Calculated properties

r2SCAN+rVV10 run on TlNpSe₂Cl in P2₁/m, no. 11 finished: Se 4p orbital occupancy per atom = 4.4, occupied Se 4p band centre relative to the VBM = -1.78 eV, Cl 3p orbital occupancy per atom = 5.3, occupied Cl 3p band centre relative to the VBM = -2.92 eV
r²SCAN run on Ru₃Ir in Pmm2, no. 25 finished: spectral position of the reflectivity minimum = 700 nm, reflectance at the dip = 65 %
r²SCAN run on Rh₂TiGa in I4/mmm, no. 139 finished: mean Bader basin volume V_Bader of Rh = 17.5 Å^3, mean Bader basin volume V_Bader of Ti = 9.0 Å^3, mean Bader basin volume V_Bader of Ga = 12.1 Å^3
r²SCAN run on AcCuIO₆ in C2, no. 5 finished: electron effective mass for density of states calculations = 8.6 m0, N_c at room temperature = 6.3e+20 cm^-3, energy of the next same-spin conduction band above the lowest conduction band = 1.37 eV, absolute energy difference between the majority- and minority-spin conduction band edges = 0.71 eV, hole eff. mass = 9.2 m0, m_dh* = 6.4 m0